Computed values

| formula | system | theory | remark | result |
|---|---|---|---|---|
| AlCl₃F* → AlCl₃* + F* on Al/Rh-terminated RhAl(110) | - | harmonic transition-state theory on rev-vdW-DF2 | this method missed its lab check on barriers; only an estimate, as no saddle converged | log₁₀ of the forward rate constant k$_f$ (s⁻¹) at 200 °C -0.4; log₁₀ of the forward rate constant k$_f$ (s⁻¹) at 300 °C 1.9; log₁₀ of the forward rate constant k$_f$ (s⁻¹) at 400 °C 3.5; log10 of the site-normalized backward rate constant in s⁻¹ at unit coverages, 300 °C 5.0 |
| TaNBr$_3$* + H* → TaNBr$_2$* + HBr* on the N-terminated ε-TaN(10-11) surface | - | harmonic transition-state theory on rev-vdW-DF2 | this method missed its lab check on barriers; only an estimate, as no saddle converged | log₁₀(k$_1$/s⁻¹), forward step, per site with θ = 1 for each adsorbed reactant, T = 200 °C -11.4; log₁₀(k$_1$/s⁻¹), forward step, per site with θ = 1 for each adsorbed reactant, T = 300 °C -7.0; log₁₀(k$_1$/s⁻¹), forward step, per site with θ = 1 for each adsorbed reactant, T = 400 °C -3.9; log10 of the site-normalized backward rate constant in s⁻¹ at unit coverages, 300 °C 10.3 |
| BBB(ads) → B2(ads) + B(ads) on IrAl(110) with mixed Al/Ir termination | - | harmonic transition-state theory on r²SCAN+rVV10//rev-vdW-DF2 | the same calculation in rev-vdW-DF2 missed its lab check on barriers | log₁₀ of the forward rate constant k$_f$ (s⁻¹) at 200 °C 1.3; log₁₀ of the forward rate constant k$_f$ (s⁻¹) at 300 °C 3.4; log₁₀ of the forward rate constant k$_f$ (s⁻¹) at 400 °C 4.8; log10 of the site-normalized backward rate constant in s⁻¹ at unit coverages, 300 °C 4.7 |
| the reaction Ti(CH3)Cp2* → TiCp2* + CH3* on Si-terminated C54-TiSi2(111) | - | harmonic transition-state theory on rev-vdW-DF2 | this method missed its lab check on barriers; no saddle, as the path falls straight to the products | log₁₀ of the forward rate constant k$_f$ (s⁻¹) at 200 °C 8.2; log₁₀ of the forward rate constant k$_f$ (s⁻¹) at 300 °C 8.8; log₁₀ of the forward rate constant k$_f$ (s⁻¹) at 400 °C 9.3; log10 of the site-normalized backward rate constant in s⁻¹ at unit coverages, 300 °C 6.8 |
| reaction Mo((CH3)3CN)2* → Mo((CH3)3CN)* + (CH3)3CN* on Si-terminated Mo3Si(110) | - | harmonic transition-state theory on optB88-vdW//rev-vdW-DF2 | the same calculation in rev-vdW-DF2 missed its lab check on barriers | log₁₀ of the forward rate constant k$_f$ (s⁻¹) at 200 °C -0.7; log₁₀ of the forward rate constant k$_f$ (s⁻¹) at 300 °C 1.6; log₁₀ of the forward rate constant k$_f$ (s⁻¹) at 400 °C 3.1; log10 of the site-normalized backward rate constant in s⁻¹ at unit coverages, 300 °C 4.9 |
| CH$_3$CHCH$_2$* dissociation to CH$_3$CHCH* + H* at the (321) surface of molybdenum | - | harmonic transition-state theory on r²SCAN+rVV10//rev-vdW-DF2 | the same calculation in rev-vdW-DF2 missed its lab check on barriers | log₁₀ of the forward rate constant k$_f$ (s⁻¹) at 200 °C 6.6; log₁₀ of the forward rate constant k$_f$ (s⁻¹) at 300 °C 7.8; log₁₀ of the forward rate constant k$_f$ (s⁻¹) at 400 °C 8.6; log10 of the site-normalized backward rate constant in s⁻¹ at unit coverages, 300 °C 1.9; common logarithm of the reaction probability per molecule striking the surface from the gas at 300 °C 0.0 |
| elementary step Ir(CH$_2$CHCH$_2$)$_2$* + * → Ir(CH$_2$CHCH$_2$)* + CH$_2$CHCH$_2$* on Ir(211) | - | harmonic transition-state theory on RPBE//rev-vdW-DF2 | - | log₁₀ of the forward rate constant k$_f$ (s⁻¹) at 200 °C 10.1; log₁₀ of the forward rate constant k$_f$ (s⁻¹) at 300 °C 10.5; log₁₀ of the forward rate constant k$_f$ (s⁻¹) at 400 °C 10.9; log10 of the site-normalized backward rate constant in s⁻¹ at unit coverages, 300 °C 1.9 |
| the reaction CuH* + H* → Cu* + H2* on Al-terminated θ-CuAl2(001) | - | harmonic transition-state theory on r²SCAN+rVV10//rev-vdW-DF2 | the same calculation in rev-vdW-DF2 missed its lab check on barriers; the saddle is only one stage's, and another may be higher; a lower minimum lies just before the saddle; DFT didn't follow the whole path | log₁₀(k$_1$/s⁻¹), forward step, per site with θ = 1 for each adsorbed reactant, T = 200 °C 8.1; log₁₀(k$_1$/s⁻¹), forward step, per site with θ = 1 for each adsorbed reactant, T = 300 °C 9.0; log₁₀(k$_1$/s⁻¹), forward step, per site with θ = 1 for each adsorbed reactant, T = 400 °C 9.7 |
| reaction Al(CH3CH(CH2)CH3)3* → Al(CH3CH(CH2)CH3)2* + CH3CH(CH2)CH3* on Al-terminated Al3Ti(110) | - | harmonic transition-state theory on RPBE//rev-vdW-DF2 | the reactant is unbound in this method, so this means little | log₁₀ of the forward rate constant k$_f$ (s⁻¹) at 200 °C 11.9; log₁₀ of the forward rate constant k$_f$ (s⁻¹) at 300 °C 12.0; log₁₀ of the forward rate constant k$_f$ (s⁻¹) at 400 °C 12.1 |
| formation of Al(Me-amd)(CH$_3$)* and CH$_3$* from Al(Me-amd)(CH$_3$)$_2$* at the Al/Co-terminated (110) surface of CoAl | Me-amd: N,N'-dimethylacetamidinate | harmonic transition-state theory on r²SCAN+rVV10//rev-vdW-DF2 | the same calculation in rev-vdW-DF2 missed its lab check on barriers; a bond is so stretched that an adsorbate may be little more than its pieces; the slab's lower magnetic state isn't used | log₁₀ of the forward rate constant k$_f$ (s⁻¹) at 200 °C 9.2; log₁₀ of the forward rate constant k$_f$ (s⁻¹) at 300 °C 10.0; log₁₀ of the forward rate constant k$_f$ (s⁻¹) at 400 °C 10.5 |
| CH$_3$C(O)CHCHCHCH* dissociation to CH$_2$C(O)CHCHCHCH* + H* at the (111) surface of rhodium | - | harmonic transition-state theory on r²SCAN+rVV10//rev-vdW-DF2 | the same calculation in rev-vdW-DF2 missed its lab check on barriers; the slab's lower magnetic state isn't used | log₁₀ of the forward rate constant k$_f$ (s⁻¹) at 200 °C 9.4; log₁₀ of the forward rate constant k$_f$ (s⁻¹) at 300 °C 10.0; log₁₀ of the forward rate constant k$_f$ (s⁻¹) at 400 °C 10.5; log10 of the site-normalized backward rate constant in s⁻¹ at unit coverages, 300 °C 6.4 |
| elementary step MoO(HCl)NCl* → MoONCl* + HCl* on the Mo/N termination of β-Mo$_2$N(001) | - | harmonic transition-state theory on RPBE//rev-vdW-DF2 | a bond is so stretched that an adsorbate may be little more than its pieces | log₁₀ of the forward rate constant k$_f$ (s⁻¹) at 200 °C 10.6; log₁₀ of the forward rate constant k$_f$ (s⁻¹) at 300 °C 11.0; log₁₀ of the forward rate constant k$_f$ (s⁻¹) at 400 °C 11.2 |
| reaction of adsorbed NH with adsorbed O to give adsorbed OH and adsorbed N on the Si-terminated (10-12) surface of NbSi$_2$ | - | harmonic transition-state theory on r²SCAN+rVV10//rev-vdW-DF2 | the same calculation in rev-vdW-DF2 missed its lab check on barriers; the surface itself rearranges | log₁₀(k$_1$/s⁻¹), forward step, per site with θ = 1 for each adsorbed reactant, T = 200 °C 2.1; log₁₀(k$_1$/s⁻¹), forward step, per site with θ = 1 for each adsorbed reactant, T = 300 °C 4.0; log₁₀(k$_1$/s⁻¹), forward step, per site with θ = 1 for each adsorbed reactant, T = 400 °C 5.3; log10 of the site-normalized backward rate constant in s⁻¹ at unit coverages, 300 °C 10.9 |
| surface dissociation step CCHCHC(ad) → 2 CHC(ad) on NiAl(110), Al/Ni termination | - | harmonic transition-state theory on RPBE//rev-vdW-DF2 | - | log₁₀ of the forward rate constant k$_f$ (s⁻¹) at 200 °C -2.7; log₁₀ of the forward rate constant k$_f$ (s⁻¹) at 300 °C 0.0; log₁₀ of the forward rate constant k$_f$ (s⁻¹) at 400 °C 2.0; log10 of the site-normalized backward rate constant in s⁻¹ at unit coverages, 300 °C 5.3 |
| reaction Co(Cp)* → Co(cyclo[CCHCHCHCH])* + H* on Co/Si-terminated CoSi(100) | - | harmonic transition-state theory on r²SCAN+rVV10//rev-vdW-DF2 | the same calculation in rev-vdW-DF2 missed its lab check on barriers; the slab's lower magnetic state isn't used | log₁₀ of the forward rate constant k$_f$ (s⁻¹) at 200 °C 4.5; log₁₀ of the forward rate constant k$_f$ (s⁻¹) at 300 °C 5.9; log₁₀ of the forward rate constant k$_f$ (s⁻¹) at 400 °C 6.9; log10 of the site-normalized backward rate constant in s⁻¹ at unit coverages, 300 °C 11.1 |
| cyclo[C(CH$_3$)CH$_2$CH$_2$CH$_2$CH$_2$]* + * → cyclo[C(CH$_3$)CH$_2$CH$_2$CH$_2$CH]* + H* over Ru(0001) | - | harmonic transition-state theory on r²SCAN+rVV10//rev-vdW-DF2 | the same calculation in rev-vdW-DF2 missed its lab check on barriers | log₁₀ of the forward rate constant k$_f$ (s⁻¹) at 200 °C 10.8; log₁₀ of the forward rate constant k$_f$ (s⁻¹) at 300 °C 11.3; log₁₀ of the forward rate constant k$_f$ (s⁻¹) at 400 °C 11.7; log10 of the site-normalized backward rate constant in s⁻¹ at unit coverages, 300 °C 2.9 |
| surface reaction Al(CH$_3$CH(CH$_2$)CH$_3$)3(ads) + ScI$_3$(ads) → Al(CH$_3$CH(CH$_2$)CH$_3$)3I(ads) + ScI$_2$(ads) on Al/Sc-terminated Al$_3$Sc(111) | - | harmonic transition-state theory on optB88-vdW//rev-vdW-DF2 | the same calculation in rev-vdW-DF2 missed its lab check on barriers; no saddle, and the path may rise further | log₁₀(k$_1$/s⁻¹), forward step, per site with θ = 1 for each adsorbed reactant, T = 200 °C 2.2; log₁₀(k$_1$/s⁻¹), forward step, per site with θ = 1 for each adsorbed reactant, T = 300 °C 4.2; log₁₀(k$_1$/s⁻¹), forward step, per site with θ = 1 for each adsorbed reactant, T = 400 °C 5.6 |
| the reaction WOF4* + BH2* → WOF3* + BH2F* on W(110) | - | harmonic transition-state theory on r²SCAN+rVV10//rev-vdW-DF2 | the same calculation in rev-vdW-DF2 missed its lab check on barriers | log₁₀(k$_1$/s⁻¹), forward step, per site with θ = 1 for each adsorbed reactant, T = 200 °C 2.8; log₁₀(k$_1$/s⁻¹), forward step, per site with θ = 1 for each adsorbed reactant, T = 300 °C 4.5; log₁₀(k$_1$/s⁻¹), forward step, per site with θ = 1 for each adsorbed reactant, T = 400 °C 5.7; log10 of the site-normalized backward rate constant in s⁻¹ at unit coverages, 300 °C 1.0 |
| dissociation of adsorbed CH$_3$NH$_2$ into CH$_2$NH$_2$* and H* on Al-terminated Al$_3$Ta(110) | - | harmonic transition-state theory on RPBE//rev-vdW-DF2 | - | log₁₀ of the forward rate constant k$_f$ (s⁻¹) at 200 °C -4.5; log₁₀ of the forward rate constant k$_f$ (s⁻¹) at 300 °C -1.6; log₁₀ of the forward rate constant k$_f$ (s⁻¹) at 400 °C 0.5; common logarithm of the reaction probability per molecule striking the surface from the gas at 300 °C -13.4 |
| surface reaction SiF$_2$N(CH$_3$)$_2$_ads → N(CH$_3$)$_2$_ads + SiF$_2$_ads on CoSi$_2$(111), Si termination | - | harmonic transition-state theory on rev-vdW-DF2 | this method missed its lab check on barriers | log₁₀ of the forward rate constant k$_f$ (s⁻¹) at 200 °C 3.8; log₁₀ of the forward rate constant k$_f$ (s⁻¹) at 300 °C 5.5; log₁₀ of the forward rate constant k$_f$ (s⁻¹) at 400 °C 6.7; log10 of the site-normalized backward rate constant in s⁻¹ at unit coverages, 300 °C 10.1 |
| scission of SiH$_2$Cl$_2$* into SiH$_2$Cl* and Cl* on the (011) face of IrSi terminated by Si (axes b < a < c) | - | harmonic transition-state theory on rev-vdW-DF2 | this method missed its lab check on barriers; no saddle was found on the path; further bonds break past the saddle | log₁₀ of the forward rate constant k$_f$ (s⁻¹) at 200 °C 13.0; log₁₀ of the forward rate constant k$_f$ (s⁻¹) at 300 °C 13.1; log₁₀ of the forward rate constant k$_f$ (s⁻¹) at 400 °C 13.1; log10 of the site-normalized backward rate constant in s⁻¹ at unit coverages, 300 °C -1.5; common logarithm of the reaction probability per molecule striking the surface from the gas at 300 °C -0.1 |
| AlH(CH$_3$)I* ⟶ AlH(CH$_3$)* + I* at the Al-terminated (110) facet of γ-phase TiAl | - | harmonic transition-state theory on RPBE//rev-vdW-DF2 | - | log₁₀ of the forward rate constant k$_f$ (s⁻¹) at 200 °C 11.7; log₁₀ of the forward rate constant k$_f$ (s⁻¹) at 300 °C 11.8; log₁₀ of the forward rate constant k$_f$ (s⁻¹) at 400 °C 11.9; log10 of the site-normalized backward rate constant in s⁻¹ at unit coverages, 300 °C 11.5; common logarithm of the reaction probability per molecule striking the surface from the gas at 300 °C 0.0 |
| reaction cyclo[C(CH2CH3)(Si)CHCHCHCH]* → (EtCp)* + Si* on Ru/Si-terminated CsCl-type RuSi(110) | - | harmonic transition-state theory on r²SCAN+rVV10//rev-vdW-DF2 | the same calculation in rev-vdW-DF2 missed its lab check on barriers | log₁₀ of the forward rate constant k$_f$ (s⁻¹) at 200 °C 6.6; log₁₀ of the forward rate constant k$_f$ (s⁻¹) at 300 °C 7.9; log₁₀ of the forward rate constant k$_f$ (s⁻¹) at 400 °C 8.8; log10 of the site-normalized backward rate constant in s⁻¹ at unit coverages, 300 °C 8.9 |
| SiCH₃* + H* → CH₄* + Si* on the Ni-terminated δ-Ni₂Si(100) surface (b < a < c) | - | harmonic transition-state theory on r²SCAN+rVV10//rev-vdW-DF2 | the same calculation in rev-vdW-DF2 missed its lab check on barriers | log₁₀(k$_1$/s⁻¹), forward step, per site with θ = 1 for each adsorbed reactant, T = 200 °C -9.7; log₁₀(k$_1$/s⁻¹), forward step, per site with θ = 1 for each adsorbed reactant, T = 300 °C -5.8; log₁₀(k$_1$/s⁻¹), forward step, per site with θ = 1 for each adsorbed reactant, T = 400 °C -3.0 |
| OH* dissociation to H* and O* on the Pt(111) surface | - | harmonic transition-state theory on RPBE//rev-vdW-DF2 | - | log₁₀ of the forward rate constant k$_f$ (s⁻¹) at 200 °C 3.3; log₁₀ of the forward rate constant k$_f$ (s⁻¹) at 300 °C 5.0; log₁₀ of the forward rate constant k$_f$ (s⁻¹) at 400 °C 6.2; log10 of the site-normalized backward rate constant in s⁻¹ at unit coverages, 300 °C 5.0 |
| the reaction Al(CH3)3F* + RuF4* → Al(CH3)2F* + Ru(CH3)F4* on Al-terminated RuAl(100) | - | harmonic transition-state theory on optB88-vdW//rev-vdW-DF2 | the same calculation in rev-vdW-DF2 missed its lab check on barriers; the barrier may be too low, as DFT didn't follow the whole path; only an estimate, as no saddle converged | log₁₀(k$_1$/s⁻¹), forward step, per site with θ = 1 for each adsorbed reactant, T = 200 °C 3.1; log₁₀(k$_1$/s⁻¹), forward step, per site with θ = 1 for each adsorbed reactant, T = 300 °C 4.9; log₁₀(k$_1$/s⁻¹), forward step, per site with θ = 1 for each adsorbed reactant, T = 400 °C 6.1; log10 of the site-normalized backward rate constant in s⁻¹ at unit coverages, 300 °C 4.6 |
| reaction cyclo[CH$_2$CH$_2$CH$_2$CH$_2$CH]* → cyclo[CH$_2$CH$_2$CH$_2$CHCH]* + H* on Si-terminated TaSi$_2$(10-12) | - | harmonic transition-state theory on RPBE//rev-vdW-DF2 | - | log₁₀ of the forward rate constant k$_f$ (s⁻¹) at 200 °C 1.8; log₁₀ of the forward rate constant k$_f$ (s⁻¹) at 300 °C 3.7; log₁₀ of the forward rate constant k$_f$ (s⁻¹) at 400 °C 5.1; log10 of the site-normalized backward rate constant in s⁻¹ at unit coverages, 300 °C 6.8 |
| SiCl$_2$N(CH$_3$)$_2$(a) → SiClN(CH$_3$)$_2$(a) + Cl(a) on the Si-terminated (112) face of the tetragonal polymorph of WSi$_2$ | - | harmonic transition-state theory on rev-vdW-DF2 | this method missed its lab check on barriers | log₁₀ of the forward rate constant k$_f$ (s⁻¹) at 200 °C 10.5; log₁₀ of the forward rate constant k$_f$ (s⁻¹) at 300 °C 10.9; log₁₀ of the forward rate constant k$_f$ (s⁻¹) at 400 °C 11.2; log10 of the site-normalized backward rate constant in s⁻¹ at unit coverages, 300 °C 9.6 |
| the reaction SiCl(CH3)3* → Si(CH3)3* + Cl* on Ni(111) | - | harmonic transition-state theory on RPBE//rev-vdW-DF2 | the reactant is unbound in this method, so this means little | log₁₀ of the forward rate constant k$_f$ (s⁻¹) at 200 °C 0.7; log₁₀ of the forward rate constant k$_f$ (s⁻¹) at 300 °C 2.7; log₁₀ of the forward rate constant k$_f$ (s⁻¹) at 400 °C 4.1 |
| elementary step CH$_3$F* → CH$_3$* + F* on the Si-terminated (011) surface of MnP-type RhSi (axes b < a < c) | - | harmonic transition-state theory on rev-vdW-DF2 | this method missed its lab check on barriers; a structure isn't fully relaxed | log₁₀ of the forward rate constant k$_f$ (s⁻¹) at 200 °C 8.0; log₁₀ of the forward rate constant k$_f$ (s⁻¹) at 300 °C 8.8; log₁₀ of the forward rate constant k$_f$ (s⁻¹) at 400 °C 9.4; log10 of the site-normalized backward rate constant in s⁻¹ at unit coverages, 300 °C -13.2; common logarithm of the reaction probability per molecule striking the surface from the gas at 300 °C -3.3 |
| MoOI$_4$(a) → MoOI$_3$(a) + I(a) on the Si-terminated (112) face of the tetragonal polymorph of MoSi$_2$ | - | harmonic transition-state theory on RPBE//rev-vdW-DF2 | the surface itself rearranges | log₁₀ of the forward rate constant k$_f$ (s⁻¹) at 200 °C 9.5; log₁₀ of the forward rate constant k$_f$ (s⁻¹) at 300 °C 10.0; log₁₀ of the forward rate constant k$_f$ (s⁻¹) at 400 °C 10.3 |
| dissociation of SiHOCH(CH$_2$N(CH$_3$)$_2$)(CH$_3$)* into SiOCH(CH$_2$N(CH$_3$)$_2$)(CH$_3$)* and H* on Ni/Si-terminated NiSi(111) | - | harmonic transition-state theory on optB88-vdW//rev-vdW-DF2 | the same calculation in rev-vdW-DF2 missed its lab check on barriers; the surface itself rearranges; the saddle has no imaginary mode on a rigid slab | log₁₀ of the forward rate constant k$_f$ (s⁻¹) at 200 °C 11.0; log₁₀ of the forward rate constant k$_f$ (s⁻¹) at 300 °C 11.3; log₁₀ of the forward rate constant k$_f$ (s⁻¹) at 400 °C 11.5 |